GGA-PBEsol predicts that Mo substituting for Ga in SC16 GaAs (Pa-3) (1 in 16) has a total spin moment per cell of 1.074 Bohr magnetons and a largest atomic spin magnetic moment of 0.777 Bohr magnetons.
r²SCAN+D3(BJ) gives the (0 0 1) facet of tetragonal Mo4AlS8 (#119) (9.7 Å thick film) an E_vac − E_CBM of 5.13 eV.
GGA-PBEsol gives the (101) surface of BaRh2B2 (I4/mmm) (3.7 Å film) a WF of 4.18 eV.
HSE gives C40 tantalum digermanide (#181) a calculated band gap of 0.00 eV. Experimentally, it has a band gap of 0 eV (C40, a metal, no gap).
r²SCAN+rVV10 gives Cr substituting for V in VMoRu (P4/nmm) (1 in 8) a substitutional energy of 1.20 eV.
GGA-PBEsol gives a neutral missing silver atom (v_Ag) (next to 7 Ag and 6 Cu) in monoclinic Ag5Cu6Al (#8) (36 atoms/cell) an electronic DOS in a window of about ±0.4 eV centered on the Fermi energy of 0.295 states/eV per atom.
GGA-PBEsol gives LaPdSi (P63/mmc) an electronic DOS in a window of about ±0.4 eV centered on the Fermi energy of 0.792 states/eV per atom.
r²SCAN predicts that the (0 1 0) facet of monoclinic Pb2HgO2Cl2 (#12) (3.9 Å thick film) has an E_vac − E_VBM of 6.34 eV.
r²SCAN gives Bi substituting for S (next to 3 Cd and 1 Mg) in Mg2Cd3HgS6 (Cm) (1 in 18) a unit-cell parameter a of 15.37 angstrom, a lattice parameter b of 4.153 angstrom, a unit-cell edge length c of 9.816 angstrom, a mean distance between the dopant and its 4 nearest neighbours of 2.822 angstrom and a relative variation of the volume per atom of 2.083 %.
r²SCAN predicts that the (0 0 1) facet of monoclinic Ba3Si2As4 (#15) (12.9 Å thick film) has a calculated minimum direct energy gap of 1.188 eV.
GGA-PBEsol gives Sr2Pt3AgAl4 (P-4m2) an electronic DOS in a window of about ±0.4 eV centered on the Fermi energy of 0.553 states/eV per atom.
r²SCAN predicts that Sn2GeCl8 (P21/c) has a harmonic average of the effective mass of holes over crystal directions of 1.096 m_0.
HSE12 gives orthorhombic Cd3S2Se (#43) a calculated minimum direct energy gap of 2.161 eV.
MACE-MPA-0 (machine-learned potential) gives HgZnS2 (Cm) a softest optical mode frequency at q = 0 (negative if unstable) of 27.68 cm⁻¹.
r²SCAN predicts that a neutral Al-on-Ti antisite (6-fold site) in Ti3Ta2Al2C3 (R-3m) (40-atom cell, from the pure elements) has a formation enthalpy of 2.88 eV.
GGA-PBEsol predicts that a neutral O interstitial in Y6ZrO12 (R-3) (38-atom cell, from the pure elements) has a formation enthalpy of 0.35 eV.
DFT-LDA predicts that a neutral missing selenium atom (v_Se) (site 3 of 6) in trigonal TiMo2Se6 (#156) (36-atom supercell, elemental reference states) (remark: doubtful: it includes the strain energy of another functional's geometry) has a formation enthalpy of 3.48 eV.
DFT-LDA predicts that Ta2GaC MAX phase (P63/mmc) has an electronic DOS in a window of about ±0.4 eV centered on the Fermi energy of 0.362 states/eV per atom.
r²SCAN+rVV10 predicts that a germanium-for-phosphorus substitution (Ge_P) in triclinic LiMnPO5 (#2) (site fraction 1/4) has a substitutional energy of 4.20 eV.
optB88-vdW predicts that the (1 1 0) facet of tetragonal Ca2PtAu (#123) (5.0 Å thick film) (remark: doubtful) has an electronic DOS in a window of about ±0.2 eV centered on the Fermi energy of 0.391 states/eV per atom.
MS1 gives hexagonal BaPd2Cu3 (#191) an electronic DOS in a window of about ±0.4 eV centered on the Fermi energy of 0.306 states/eV per atom.
WC gives the (1 0 0) facet of orthorhombic Ca2AgIn (#51) (10.5 Å thick film) (remark: doubtful: it includes the strain energy of another functional's geometry) a specific surface energy of 0.70 J/m².
GGA-PBEsol predicts that a neutral missing phosphorus atom (v_P) (site 3 of 6) in rhombohedral In2Ga2P3As (#160) (48-atom supercell, elemental reference states) has a formation enthalpy of 2.51 eV.
r²SCAN+D3(BJ) predicts that a sheet of TiCl3 (C2/c) (2 layers) has an E_vac − E_VBM of 5.69 eV.
r²SCAN predicts that hexagonal AgIn (#191) has an enthalpy of formation of -0.02 eV atom⁻¹.
EAM (force field) gives Pd2Pt5Au3Ag (Cm) a V/N of 15.4 Å³ per atom.
GGA-PBEsol gives tetragonal RhCoP (#129) (remark: without LO-TO splitting) a top zone-centre optical mode of 490 cm⁻¹.
MACE-MPA-0 (machine-learned potential) predicts that Hg substituting for Al in Ta2AlC MAX phase (P63/mmc) (1 in 8) has a substitutional energy of 1.37 eV.
r²SCAN gives the (1 1 0) facet of monoclinic La6Co2N (#12) (7.5 Å thick film) a specific surface energy of 0.60 J/m².
WC predicts that Co4Fe3Ni (P-6m2) (remark: doubtful: it includes the strain energy of another functional's geometry) has an E_mix (ref. CoNi and CoFe, both P-6m2) of -35.97 meV atom⁻¹.
HSE gives a neutral Sn vacancy in PbSnSSe (P21/m) (32-atom cell, from the pure elements) (remark: doubtful: it includes the strain energy of another functional's geometry) a formation enthalpy of 1.52 eV.
PET-OMat-S (machine-learned potential) gives cubic TiRhCoZn (#216) an enthalpy of formation of -0.54 eV atom⁻¹.